Ru2 Si2 Y1 (I4/mmm, #139), Ge<sub>Si</sub>, site fraction 1/10; rev-vdW-DF2 (remark: doubtful: it includes the strain energy of another functional's geometry); substitution energy: 0.74 eV
Hf3TiAl2C2 (P3m1), Zr substituting for Ti, 1 in 4; r2SCAN; substitution energy: -0.08 eV
InBTeF4 (F-43m), As substituting for Te, 1 in 4; PBE; substitution energy: 1.43 eV
Al1 Cr4 Cu1 S8 (I-4m2, #119), Cd<sub>Cr</sub>, site fraction 1/8; PET-OMat-S (machine-learned potential); substitution energy: 1.58 eV
Li1 N3 Si2 (Cmc2<sub>1</sub>, #36), Ga<sub>Si</sub>, site fraction 1/12; PBE; substitution energy: 3.83 eV
Ge2Si (Pm), B substituting for Si (site 2 of 4), 1 in 8; PBE; substitution energy: 0.80 eV
ordered Ge<sub>1.5</sub>Si<sub>1.5</sub>N<sub>4</sub> (C2, #5), O<sub>N</sub> (site 2 of 4), site fraction 1/16; MACE-MPA-0+D3(BJ) (machine-learned potential); substitution energy: -1.83 eV
ordered Mg<sub>0.5</sub>Zn<sub>0.5</sub>S<sub>0.5</sub>Se<sub>0.5</sub> (Pmm2, #25), As<sub>Se</sub>, site fraction 1/8; MACE-MPA-0 (machine-learned potential); substitution energy: 1.93 eV